Compound & Symmetry & Case & Method & Remark & Result \\
\hline
LuNb2Al4 & I4/mmm & +1% biaxial strain in the (001) plane & r2SCAN+SOC & - & N(E) within ~0.2 eV of E_F 0.450 states/eV per atom; ΔE vs. the undeformed cell 3.054 meV atom⁻¹; average in-plane stress (tensile positive) 2.571 GPa \\
Rh4CuAl3 & R-3m & +0.5% uniaxial strain along [1-100] & optB88-vdW & - & N(E) within ~0.2 eV of E_F 0.360 states/eV per atom \\
CdSn2Se3 & I4/mmm & - & TPSS & - & N(E) within ~0.2 eV of E_F 0.073 states/eV per atom \\
Ba2AlP2 & Cmc21 & on the lattice of Ba2InP2 & r2SCAN meta-GGA & doubtful & N(E) within ~0.2 eV of E_F 0.308 states/eV per atom \\